DFT results

interstitial oxygen in amorphous gallium zinc oxide (Ga:Zn = 1:5), averaged over sites | HSE (remark: a learned potential made the glass; not checked against measurements; it may sooner change its charge at some sites; a lower hop is often missed) | lowest single-hop barrier (charge -2, the spare oxide ion moves on) 0.78 eV
interstitial N2 in amorphous InGaZnO_x (In:Ga:Zn = 4:1:1), averaged over sites lining the voids | HSE (remark: a learned potential made the glass; not checked against measurements; a lower hop is often missed; one hop doesn't show how mobile it is) | minimum Ea for one intersite jump of N2 (q = 0) 1.92 eV
interstitial Cl in amorphous In-Ga-Zn oxide (In:Ga:Zn = 3:2:1), mean over sites | HSE06 (relaxed in HSE06) (remark: a learned potential made the glass; not checked against measurements; a lower hop is often missed; one hop doesn't show how mobile it is) | smallest single-hop migration energy barrier for Cl at charge -1 1.32 eV
F interstitial in amorphous In-Ga-Zn-O (In:Ga:Zn = 2:2:1), mean over 4 sites with 2 In around the defect's anion | HSE (remark: a learned potential made the glass; not checked against measurements; a lower hop is often missed; one hop doesn't show how mobile it is) | smallest single-hop migration energy barrier for F at charge -1 0.80 eV
H interstitial in amorphous Ga-Sn-Zn-O (Ga:Sn:Zn = 1:2:4), site-averaged (4 sites) with 1 Sn + 1 Zn in the surrounding shell | HSE (remark: a learned potential made the glass; not checked against measurements) | ΔE‡ of the lowest-barrier H hop among metals, defect charge -1 0.81 eV
an interstitial O2 molecule in amorphous In-Ga-Zn oxide (In:Ga:Zn = 1:4:1), mean over sites beside voids | HISS (remark: a learned potential made the glass; not checked against measurements; it may sooner change its charge at most sites; a lower hop is often missed; one hop doesn't show how mobile it is) | minimum Ea for one intersite jump of O2 (q = 0) 2.32 eV
substitutional Cl on the O site in amorphous In-Ga-O (In:Ga = 3:1), averaged over sites | r²SCAN (remark: a learned potential made the glass; not checked against measurements; a lower hop is often missed; one hop doesn't show how mobile it is) | smallest single-hop migration energy barrier for Cl at charge +1 1.29 eV
substitutional Cl on the O site in amorphous In-Zn-O (In:Zn = 1:1), averaged over sites | DD-PBE0 (remark: a learned potential made the glass; not checked against measurements; a lower hop is often missed; one hop doesn't show how mobile it is) | smallest single-hop migration energy barrier for Cl at charge +1 2.10 eV
interstitial oxygen in amorphous indium zinc oxide (In:Zn = 1:3), mean over 4 sites with 2 In + 2 Zn around the defect's anion | HSE (remark: a learned potential made the glass; not checked against measurements; it may sooner change its charge at some sites; a lower hop is often missed) | lowest single-hop barrier (charge -2, the spare oxide ion moves on) 0.81 eV
H-occupied O vacancy in amorphous In-La oxide with In:La = 5:1, averaged over sites | HISS (remark: a learned potential made the glass; not checked against measurements; in r2SCAN it would probably ionise first at some sites) | smallest single-jump barrier for metal-bonded H to form a hydroxyl group, charge state +1 1.47 eV | ΔE‡ of the lowest-barrier H hop among metals, defect charge +1 2.47 eV
F interstitial in amorphous In-Ga-Zn-O (In:Ga:Zn = 1:1:4), averaged over sites | DD-PBE0 (remark: a learned potential made the glass; not checked against measurements; a lower hop is often missed; one hop doesn't show how mobile it is) | smallest single-hop migration energy barrier for F at charge -1 0.80 eV